Simulation summary

glassy In2O3, In atom (bonded to 6 O at 2.11 to 2.29 Å), undefected host, quenched structure no. 5 by r2SCAN meta-GGA (remark: such values missed their lab check, which had only other elements; a learned potential made the glass) => ¹¹⁵In quadrupolar coupling constant C_Q 138 MHz, asymmetry parameter of the nuclear quadrupole interaction 0.68